First-principles data

formula	space group	case	theory	remark	result
La6P5S	#12	neutral vacancy on the P sublattice (site 2 of 3), 36-atom supercell, referenced to the pure elements	DFT (r2SCAN)	-	defect formation enthalpy ΔHf 4.0 eV
Sr2TiRuO6	#225	-	DFT (r2SCAN)	-	a-axis lattice constant 7.832 Å
Ru2Ni3Si5	#65	-	DFT (r2SCAN)	-	formation enthalpy -0.4 eV atom⁻¹
MgGa2SnN4	#6	neutral Mg-on-Sn antisite, 32-atom supercell, referenced to the pure elements	AM05	doubtful: it includes the strain energy of another functional's geometry	defect formation enthalpy ΔHf 1.4 eV
Pt2ZnGa2	P4/mbm	(100) surface, 13.9 Å film	optPBE-vdW	-	DOS within ~0.2 eV of EF 0.374 states/eV per atom
EuIrSn2(001) slab	#63	15.0-Å-thick slab	DFT (r2SCAN)	-	magnetic moment per atom 1.7 μ_B/atom
La4Ti3O12	R-3	Cd substituting for La (6-fold site), 1 in 8	DFT (PBEsol)	doubtful: the moment doesn't fit the electron count, so bands are partly filled on this k-mesh	total spin moment per cell 0.899 μ_B; max. atomic spin moment ms 0.054 μ_B
Nb8Ni	I4/mmm	(110) surface, 6.8 Å film	hybrid DFT (HSE06)	-	DOS within ~0.2 eV of EF 0.881 states/eV per atom
InAu3Sn	#59	-	DFT (PBEsol)	-	formation enthalpy -0.2 eV atom⁻¹
TaRh2Al	P4/mmm	(110) surface, 8.1 Å film	DFT (r2SCAN)	-	nearest-neighbor distance averaged over all atoms 2.597 Å; distance between the top and bottom atomic planes of the slab 6.378 Å; shortest interatomic contact 2.540 Å
Mn6Ge2P(10-10) slab	#189	16.4-Å-thick slab	HSEsol	doubtful: it includes the strain energy of another functional's geometry	surface energy γ 1.5 J/m²
LaSc5Zn4	P4/mmm	(110) surface, 7.0 Å film	DFT (r2SCAN)	-	surface energy γ 1.3 J/m²
ScRhCu2	#139	-	DFT (PBEsol)	-	DOS within ~0.2 eV of EF 0.310 states/eV per atom; average Fermi velocity 4.635 10⁵ m/s; Voigt–Reuss–Hill shear modulus 65.50 GPa; aggregate Young's modulus Y (VRH) 171.9 GPa; elastic modulus C11 210.6 GPa; elastic modulus C12 144.2 GPa
TaW4Mo5(101) slab	#123	6.2-Å-thick slab	DFT (r2SCAN)	-	vacuum work function 3.8 eV
Nb2VMo	#225	neutral Nb-on-Mo antisite, 32-site supercell	DFT (PBEsol)	-	DOS within ~0.4 eV of EF 1.250 states/eV per atom
MoNiAs(10-10) slab	#189	5.2-Å-thick slab	DFT (r2SCAN)	-	surface energy γ 1.8 J/m²
double perovskite Sr2AlTaO6	Fm-3m	In substituting for Sr, 1 in 8	evGW@r2SCAN	-	calculated widest band gap in the vicinity of the Fermi level 2.708 eV; calculated HOMO-LUMO gap 2.016 eV
YScTi2V2Ir4	C222	-	DFT (r2SCAN)	-	volume per atom 18 Å3/atom
Li2YScSe4	P2/m	Hf substituting for Sc, 1 in 4	DFT (PBEsol)	-	substitution energy 1.3 eV
La2Fe3	#164	-	DFT (PBEsol)	-	a-axis lattice constant 4.058 Å; unit cell dimension c 7.834 Å; crystal density 6.618 g/cm³; nearest-neighbor distance averaged over all atoms 2.438 Å; shortest interatomic contact 2.369 Å
Ti4AgAu5	#65	-	PBEsol+DMFT	-	calculated band gap 0.0 eV
Nb3In	Pm-3n	Ta substituting for Nb, 1 in 24	PET-OMAD-S (machine-learned potential)	-	substitution energy 0.1 eV
ScTeS	#63	Br atom occupying a Te lattice site, on 1 of 12 sublattice sites	optB88-vdW	-	DOS within ~0.4 eV of EF 0.331 states/eV per atom
Cs3Rb2CuSb2	#166	-	hybrid DFT (HSE06)	-	formation enthalpy -0.4 eV atom⁻¹
B3P2As(11-20) slab	#156	6.5-Å-thick slab	WC	-	ionization potential 5.5 eV
Ba5P4(001) slab	#64	8.3-Å-thick slab	hybrid DFT (HSE06)	-	calculated minimum direct energy gap 1.408 eV
Sc4Te3SeCl4	#42	-	DFT-LDA	doubtful	hole conductivity effective mass (directional harmonic mean) 0.333 m0
Ti5Mn4Co	P4/mmm	-	DFT (PBEsol)	-	volume per atom 13 Å3/atom
Ba9In4N	#2	neutral vacancy on the In sublattice, 28-site supercell	DFT (r2SCAN)	-	DOS within ~0.4 eV of EF 0.943 states/eV per atom
ordered MoS0.75Se0.75Te0.5	#8	neutral vacancy on the S sublattice (site 3 of 3), 24-site supercell	HSE06+D3(BJ)	-	calculated widest band gap in the vicinity of the Fermi level 0.386 eV; calculated HOMO-LUMO gap 0.386 eV
BaMgBiH(100) slab	#129	7.1-Å-thick slab	hybrid DFT (HSE06)	-	ionization potential 3.7 eV
W	Pm-3n	Y substituting for W (14-fold site), 1 in 32	HSEsol	-	DOS within ~0.4 eV of EF 0.353 states/eV per atom